{"compound": "Cr3NbTi2N6", "space_group": "P3m1", "method": "optPBE-vdW", "near-Fermi-level density of states (DOS, window half-width ≈ 0.4 eV) [states/eV per atom]": 0.482, "spin polarization ratio near the Fermi energy [%]": 19.99, "maximum atom-resolved spin moment [μ_B]": 2.521}
{"compound": "La2NiSn4", "space_group": "Amm2", "system": "(010) surface plane, 11.3 Å slab", "method": "r2SCAN meta-GGA", "calculated band-gap energy [eV]": 0.00}
{"compound": "Li2CuPS4", "space_group": "Aem2", "method": "DFT (PBEsol)", "remark": "doubtful", "hole eff. mass (directional harmonic avg.) [m₀]": 1.173}
{"compound": "hexagonal barium metatitanate", "method": "optB86b-vdW", "remark": "doubtful: it includes the strain energy of another functional's geometry", "formation energy from the elements [eV atom⁻¹]": -3.40, "experiment": "BaTiO3 (P4mm): formation enthalpy -394.8 kcal/mol"}
{"compound": "TlMnSbI6", "space_group": "P312", "system": "neutral H interstitial, 27-atom cell", "method": "DFT (PBEsol)", "calculated maximum gap around the Fermi energy [eV]": 1.267, "calculated gap between the highest occupied and lowest unoccupied levels [eV]": 1.267}
{"compound": "BaMgAu", "space_group": "P-62m", "system": "(10-10) surface plane, 21.0 Å slab", "method": "MACE-MPA-0 (machine-learned potential)", "surface energy [J m-2]": 0.41}
{"compound": "Mg3Sc4Cu", "space_group": "P4/mmm", "system": "neutral Mg vacancy defect (12-fold site), supercell of 32 atoms", "method": "HSEsol", "near-Fermi-level density of states (DOS, window half-width ≈ 0.4 eV) [states/eV per atom]": 0.704}
{"compound": "InGa2AlSe6", "space_group": "C2/c", "system": "(110) surface plane, 8.4 Å slab", "method": "HSE06 hybrid DFT", "surface energy [J m-2]": 0.22}
{"compound": "Mg5RhHg", "space_group": "C2/m", "method": "HSE06 hybrid DFT", "cell volume per atom [Å³ per atom]": 20.3}
{"compound": "MnAl (manganese aluminum)", "space_group": "Pm-3m", "system": "(110) surface plane, 10.3 Å slab", "method": "DFT (PBEsol)", "net magnetic moment μ [Bohr magnetons per atom]": 1.15}
{"compound": "Sc5SiTe5", "space_group": "P-1", "system": "P on the Te site (site 3 of 3), site fraction 1/15", "method": "PET-OMAD-S (machine-learned potential)", "substitutional energy [eV]": 0.22}
{"compound": "Al2AsSb", "space_group": "C2/m", "system": "Se substituting for Sb, 1 in 18", "method": "DFT (PBEsol)", "a [Å]": 6.571, "cell parameter along the b axis [Å]": 3.801, "lattice parameter c [Å]": 6.888, "doped-site bond distance d_avg, averaged over the 6 nearest neighbours [Å]": 2.737, "per-atom volume change ΔV/V0 [%]": -0.503}